{"formula": "zinc-blende ZnS", "sg": "F-43m, No. 216", "case": "substitutional N on the S site (N_{S}), μ_tot(q = 0) = 1 μB, μ_tot(q = -1) = 0 μB", "xc": "DFT-r2SCAN", "remark": "one vibration describes it poorly; one charge would lose its carrier to a band; such values missed their lab check", "effective phonon energy (charge 0, along the 0/-1 configuration coordinate) [meV]": 7, "Huang Rhys factor (charge -1, from the geometry of charge 0)": 42, "effective phonon energy (charge -1, along the 0/-1 configuration coordinate) [meV]": 37, "emission width at 0 K (electron capture at charge 0) [eV]": 0.38}
{"formula": "HfZrO4", "sg": "Pc", "case": "N on O's site, on the O site with 2 Hf + 2 Zr neighbours at a mean 2.19 Å, net spin 0 μB at charge +5 and 1 μB at charge +4, in a metastable form at charge +5", "xc": "DFT-r2SCAN", "remark": "it has rearranged away from the named sites; one charge is never the lowest (negative U); an unsure charge correction; one charge would lose its carrier to a band; a lower structure may be missing; such values missed their lab check", "effective phonon energy (charge +5, along the +5/+4 configuration coordinate) [meV]": 27, "relaxation energy (charge +4, from the geometry of charge +5) [eV]": 1.15, "Huang Rhys factor (charge +4, from the geometry of charge +5)": 30, "effective phonon energy (charge +4, along the +5/+4 configuration coordinate) [meV]": 33, "emission width at 0 K (electron capture at charge +5) [eV]": 0.55}
{"formula": "alpha-quartz SiO2", "sg": "P3_221, No. 154", "case": "F interstitial paired with substitutional Al on the Si site (F_{i}–Al_{Si}), μ_tot(q = +1) = 1 μB, μ_tot(q = 0) = 0 μB", "xc": "DFT-r2SCAN", "remark": "the same atoms are lower as another defect; one charge would lose its carrier to a band; depends on the cell's size; such values missed their lab check", "effective phonon energy (charge +1, along the +1/0 configuration coordinate) [meV]": 23, "relaxation energy (charge 0, from the geometry of charge +1) [eV]": 0.47, "Huang Rhys factor (charge 0, from the geometry of charge +1)": 7.1, "effective phonon energy (charge 0, along the +1/0 configuration coordinate) [meV]": 32, "emission width at 0 K (electron capture at charge +1) [eV]": 0.51}
{"formula": "4H-SiC", "sg": "P6_3mc, No. 186", "case": "F interstitial paired with substitutional Al on the Si site (F_{i}–Al_{Si}), hexagonal Si site, spin moment 1 μB in charge state -1 and 0 μB in charge state -2", "xc": "DFT-r2SCAN", "remark": "one charge is never the lowest (negative U); the pair isn't bound at some charges; such values missed their lab check", "effective phonon energy (charge -1, along the -1/-2 configuration coordinate) [meV]": 36, "relaxation energy (charge -2, from the geometry of charge -1) [eV]": 0.99, "Huang Rhys factor (charge -2, from the geometry of charge -1)": 16, "effective phonon energy (charge -2, along the -1/-2 configuration coordinate) [meV]": 59, "emission width at 0 K (electron capture at charge -1) [eV]": 0.57}
{"formula": "Si-I", "case": "substitutional Zn paired with substitutional S (Zn_{Si}–S_{Si}), μ_tot(q = +1) = 1 μB, μ_tot(q = 0) = 0 μB", "xc": "DFT-HSE06", "remark": "such values missed their lab check", "effective phonon energy (charge +1, along the +1/0 configuration coordinate) [meV]": 24, "relaxation energy (charge 0, from the geometry of charge +1) [eV]": 0.14, "Huang Rhys factor (charge 0, from the geometry of charge +1)": 5.2, "effective phonon energy (charge 0, along the +1/0 configuration coordinate) [meV]": 28, "emission width at 0 K (electron capture at charge +1) [eV]": 0.15}
{"formula": "anatase TiO2", "sg": "I4_1/amd, No. 141", "case": "substitutional Sn on the Ti site (Sn_{Ti}), μ_tot(q = +1) = 1 μB, μ_tot(q = 0) = 0 μB", "xc": "DFT-r2SCAN", "remark": "one charge would lose its carrier to a band; such values missed their lab check", "effective phonon energy (charge +1, along the +1/0 configuration coordinate) [meV]": 30, "relaxation energy (charge 0, from the geometry of charge +1) [eV]": 0.96, "Huang Rhys factor (charge 0, from the geometry of charge +1)": 20, "effective phonon energy (charge 0, along the +1/0 configuration coordinate) [meV]": 41, "emission width at 0 K (electron capture at charge +1) [eV]": 0.57}
{"formula": "zinc-blende ZnSe", "case": "substitutional P on the Se site (P_{Se}), μ_tot(q = 0) = 1 μB, μ_tot(q = -1) = 0 μB", "xc": "DD-r2SCAN", "remark": "such values missed their lab check", "effective phonon energy (charge 0, along the 0/-1 configuration coordinate) [meV]": 15, "relaxation energy (charge -1, from the geometry of charge 0) [eV]": 0.43, "Huang Rhys factor (charge -1, from the geometry of charge 0)": 18, "effective phonon energy (charge -1, along the 0/-1 configuration coordinate) [meV]": 24, "emission width at 0 K (electron capture at charge 0) [eV]": 0.25}
{"formula": "zircon-type HfSiO4", "case": "substitutional Y on the Hf site (Y_{Hf}), μ_tot(q = 0) = 1 μB, μ_tot(q = -1) = 0 μB", "xc": "HISS", "remark": "such values missed their lab check", "effective phonon energy (charge 0, along the 0/-1 configuration coordinate) [meV]": 29, "relaxation energy (charge -1, from the geometry of charge 0) [eV]": 1.82, "Huang Rhys factor (charge -1, from the geometry of charge 0)": 50, "effective phonon energy (charge -1, along the 0/-1 configuration coordinate) [meV]": 33, "emission width at 0 K (electron capture at charge 0) [eV]": 0.65}
{"formula": "HfO2", "sg": "Pca21", "case": "La on Hf's site, net spin 1 μB at charge 0 and 0 μB at charge -1", "xc": "DD-r2SCAN", "remark": "the same atoms are lower as another defect; such values missed their lab check", "effective phonon energy (charge 0, along the 0/-1 configuration coordinate) [meV]": 29, "relaxation energy (charge -1, from the geometry of charge 0) [eV]": 1.61, "Huang Rhys factor (charge -1, from the geometry of charge 0)": 45, "effective phonon energy (charge -1, along the 0/-1 configuration coordinate) [meV]": 31, "emission width at 0 K (electron capture at charge 0) [eV]": 0.64}
{"formula": "rutile SnO2", "case": "substitutional N on the O site (N_{O}), μ_tot(q = +3) = 2 μB, μ_tot(q = +2) = 1 μB", "xc": "DFT-r2SCAN", "remark": "it has rearranged away from the named sites; one charge is never the lowest (negative U); one charge would lose its carrier to a band; such values missed their lab check", "effective phonon energy (charge +3, along the +3/+2 configuration coordinate) [meV]": 30, "relaxation energy (charge +2, from the geometry of charge +3) [eV]": 1.45, "Huang Rhys factor (charge +2, from the geometry of charge +3)": 40, "effective phonon energy (charge +2, along the +3/+2 configuration coordinate) [meV]": 32}
{"formula": "wurtzite ZnO", "sg": "P6_3mc, No. 186", "case": "interstitial O (O_{i}), μ_tot(q = +1) = 1 μB, μ_tot(q = 0) = 0 μB", "xc": "DFT-HSE06", "remark": "such values missed their lab check", "effective phonon energy (charge +1, along the +1/0 configuration coordinate) [meV]": 29, "relaxation energy (charge 0, from the geometry of charge +1) [eV]": 1.31, "Huang Rhys factor (charge 0, from the geometry of charge +1)": 36, "effective phonon energy (charge 0, along the +1/0 configuration coordinate) [meV]": 34}